Simulation summary

ordered W0.25Mo0.75S0.25Se1.75 in P3m1, no. 156, vanadium replacing Mo (site 1 of 3), substituted fraction x = 1/12 / rVV10 / a: 3.340 Å / c-axis length: 25.95 Å / ⟨dNN⟩ (dopant site, 6-fold coordination): 2.516 Å / relative change in volume per atom: -0.377 %
YSc7 in Fm-3m / LDA / N(E) within ~0.4 eV of EF: 1.888 states/eV per atom
B5P2As2Sb in Imm2, C substituting for B (next to 2 As and 2 Sb), 1 in 25 / PBEsol / computed largest Eg near the Fermi energy: 0.486 eV / computed energy gap between occupied and unoccupied states: 0.000 eV
GeHf in Fm-3m, no. 225, (001) face, t_film = 5.4 Å / WC / N(E) within ~0.2 eV of EF: 0.376 states/eV per atom